Computed values

## CCHCCHCHCC adsorbed on the Ru (0001) facet
rev-vdW-DF2 results
nearest surface Ru distance from adsorbate C: 1.99 Å
longest C-C bond length in the adsorbate: 1.46 Å

## (2,4-dimethylpentadienyl)(ethylcyclopentadienyl)ruthenium adsorbed on bare RuO2(110), coverage 0.85 per nm², intact
vdW-DF2 results
minimum C-Ru distance between adsorbate C and surface Ru: 2.40 Å